Calculated properties

With optB86b-vdW on r²SCAN geometries, we obtain for Ag impurity in MoP in P$\bar{6}$m2, hexagonal (rich limits set by the pure elements or spontaneous vacancies, ignoring other compounds) (remark: the same calculation in r2SCAN missed its lab check; this route is in doubt) a Q (V_Mo mechanism, equilibrium, Mo-rich, from the most stable site) of 6.60 eV and an activation energy for Mo-vacancy-mediated diffusion at equilibrium under P-rich conditions, referenced to the most stable site of 4.54 eV. With RPBE on r²SCAN geometries, we obtain for Pt impurity in Mo$_{2}$C in Pbcn, orthorhombic (rich limits set by the pure elements or spontaneous vacancies, ignoring other compounds) (remark: the same calculation in r2SCAN missed its lab check) a Q (V_Mo mechanism, equilibrium, Mo-rich, from the most stable site) of 4.72 eV and an activation energy for Mo-vacancy-mediated diffusion at equilibrium under C-rich conditions, referenced to the most stable site of 4.44 eV. Calculations on Al impurity in Mo$_{3}$Si in Pm$\bar{3}$n, cubic (rich limits set by the pure elements or spontaneous vacancies, ignoring other compounds) with PBEsol on r²SCAN geometries (remark: the same calculation in r2SCAN missed its lab check; this route is in doubt) yield a Q (V_Mo mechanism, equilibrium, Mo-rich, from the most stable site) of 6.44 eV and an activation energy for Mo-vacancy-mediated diffusion at equilibrium under Si-rich conditions, referenced to the most stable site of 3.98 eV. With PBEsol on r²SCAN geometries, we obtain for Pd impurity in Mo$_{3}$Al in Pm$\bar{3}$n, cubic (rich limits set by the pure elements or spontaneous vacancies, ignoring other compounds) (remark: the same calculation in r2SCAN missed its lab check; this route is in doubt) a Q (V_Mo mechanism, equilibrium, Mo-rich, from the most stable site) of 6.35 eV and an activation energy for Mo-vacancy-mediated diffusion at equilibrium under Al-rich conditions, referenced to the most stable site of 5.45 eV. Calculations on Ag impurity in MoC in P$\bar{6}$m2, hexagonal (rich limits set by the pure elements or spontaneous vacancies, ignoring other compounds) with RPBE on r²SCAN geometries (remark: the same calculation in r2SCAN missed its lab check) yield a Q (V_Mo mechanism, equilibrium, Mo-rich, from the most stable site) of 7.99 eV and an activation energy for Mo-vacancy-mediated diffusion at equilibrium under C-rich conditions, referenced to the most stable site of 7.63 eV.